Calculated properties

Formula; Space group; Case; Theory; Remark; Result
CsVS3; P-1; Ba substituting for Cs, 16.7% Ba; DFT (r2SCAN); -; "D(E) averaged from about 0.4 eV below to about 0.4 eV above EF 0.243 states/eV per atom; spin polarization near the Fermi level 80.71 %; M_tot per cell 7 μB; maximum local spin moment 1.184 μB"
monoclinic AuCu2In4PdSn8; C2/m; -; WC; doubtful: it includes the strain energy of another functional's geometry; formation energy per atom 0.00 eV atom⁻¹
TaCu2Al; P4/mmm; neutral Al vacancy, 32-atom cell, from the pure elements; DFT (PBEsol); -; E_f 1.98 eV
orthorhombic tantalum pentoxide; Pmmn; Mn substitutional on Ta, 25% Mn-doped; DFT (PBEsol); -; computed energy gap between occupied and unoccupied states 0.000 eV
monoclinic CSi5Sn2; Pm; -; HISS; -; D(E) averaged from about 0.4 eV below to about 0.4 eV above EF 0.137 states/eV per atom
Ba3Cu4P4; P-3m1; -; HSE12s; -; D(E) averaged from about 0.4 eV below to about 0.4 eV above EF 0.350 states/eV per atom
monoclinic MoPtSe6V; Cm; nanosheet, 2L; r2SCAN+rVV10+SOC; -; energy of cleavage 0.48 J/m^2
tetragonal ordered CdSnSe0.25S1.25Te0.5; I4mm; -; DFT (PBEsol); -; average volume per atom 24.1 Å^3/atom
monoclinic Hg2MgSTe2; Cm; neutral Hg vacancy defect (next to 2 S and 2 Te), 36-atom supercell; DD-RSH-CAM; -; "computed maximum gap around the Fermi energy 1.324 eV; computed energy gap between occupied and unoccupied states 1.324 eV"
orthorhombic LaPS; Pnma; Si substitutional on P, substituted fraction x = 1/8; PBEsol+D3; doubtful; "M_tot per cell 0.247 μB; maximum local spin moment 0.080 μB"
hexagonal MoSiTa; P-62m; Mn substitutional on Mo, substituted fraction x = 1/9; hybrid DFT (HSE06); doubtful: it includes the strain energy of another functional's geometry; substitutional energy 1.78 eV
MgVN2; R-3m; (11-20) surface, 4.3 Å film; PBEsol+DMFT; -; "largest screened d-shell local moment in the paramagnetic phase 0.691 μB; max. instantaneous d moment 1.712 μB; m*/m_band 1.657"